DFT results

GaBN2 [Cm] was studied in LDA (remark: doubtful: it includes the strain energy of another functional's geometry), where its E_form equals -1.05 eV/atom.

Within HSE06, In2SnS5 [P1] (on the lattice of In2SnSe5) is found to have a min. optical phonon freq. at Γ (imag. as negative) of 42.12 1/cm.

Within HSE06+D3(BJ), 1T-SiTe2 [P-3m1] is found to have a cell volume per atom of 25.4 Å^3/atom.

Within optB88-vdW, VZn [P2_1/m] (on the lattice of VCu) is found to have a DOS near EF (about ±0.2 eV) of 0.815 states/eV per atom.

CaCuO2 [P4/mmm] (+0.75% uniaxial strain along [110]) was studied in PBEsol+DMFT, where its computed band gap equals 0.00 eV. As measured, unstrained CaCuO2 (P4/mmm) has a band gap of 1.5 eV.

Within rMS-RPBEl, SrPtP [P-6m2] is found to have a DOS near EF (about ±0.2 eV) of 0.401 states/eV per atom and a ⟨vF⟩ of 6.880 10⁵ m/s.

Ga2AlSb3 [P31m] was studied in PBEsol, where its min. optical phonon freq. at Γ (imag. as negative) equals 38.26 1/cm, its orientation-averaged phonon thermal conductivity at room temperature equals 25.69 W/mK and its κ_lat ⊥ c at room temperature equals 25.38 W/mK.

CaNi3ZnAl [P2/m] was studied in PBEsol+DMFT, where its maximum dynamically screened moment of a d shell in the paramagnetic state equals 0.087 Bohr magnetons, its largest instantaneous d-shell magnetic moment equals 0.964 Bohr magnetons and its quasiparticle mass renormalisation equals 1.288.

Within HSE06, GeO2 [Pnma] is found to have an E_form of -1.64 eV/atom. Experiment gives GeO2 (phase not stated) a formation enthalpy of -580 kJ/mol (298 K).

La2Ni2SiP [P-6m2] was studied in HISS, where its DOS near EF (about ±0.2 eV) equals 0.304 states/eV per atom.

HfNbFe [Imma] was studied in SG4, where its cell volume per atom equals 16.2 Å^3/atom.

Within PET-OMat-S (machine-learned potential), RuNiGaAl [Pmmm] is found to have an E_form of -0.54 eV/atom.

Within r²SCAN+SOC, Zr2NbCN [C2] is found to have an E_form of -1.11 eV/atom.

Ti3VW2Rh3Ga3 [Imm2] was studied in HISS (remark: not the ground state), where its cell volume per atom equals 14.6 Å^3/atom.

ordered Cs0.5K0.5AlPb [P4mm] was studied in SevenNet-0 (machine-learned potential), where its E_form equals -0.10 eV/atom.

Within MACE-MPA-0 (machine-learned potential), YNiHgSi2 [I-4m2] is found to have an E_form of -0.38 eV/atom.

PtCuPTe2 [Cmc2_1] was studied in HSE06, where its E_form equals -0.34 eV/atom.

Within SCAN, AgPtPd2 [P4/mmm] (on the lattice of MgPtPd2) is found to have a computed band gap of 0.00 eV.

ScCu4Ga [F-43m] was studied in HSE06, where its Hill shear modulus equals 60.60 GPa, its Young's modulus (Voigt–Reuss–Hill average) equals 154.9 GPa, its elastic constant C11 equals 180.5 GPa, its elastic constant C12 equals 84.40 GPa, its elastic constant C44 equals 70.76 GPa and its VRH Poisson's ratio equals 0.278.

Within PBEsol, Be4SO3 [P-43m] is found to have a ⟨ε∞⟩ of 3.936, a long-wavelength refractive index n∞ averaged over polarisation directions of 1.984 and a birefringence (ne − no) of 0.000.

PtAu3 [C2/m] was studied in HSE06 (remark: without LO-TO splitting), where its ω_max(Γ) equals 160 1/cm.

Na2AgScCl6 [R-3] was studied in r²SCAN+D3(BJ)-ATM, where its static dielectric constant κ equals 7.8.

Within EAM (force field), Pt7Pd [Fm-3m] (remark: without LO-TO splitting) is found to have an ω_max(Γ) of 189 1/cm.

HfRhPtMg [I-4m2] was studied in optB86b-vdW, where its E_form equals -0.92 eV/atom.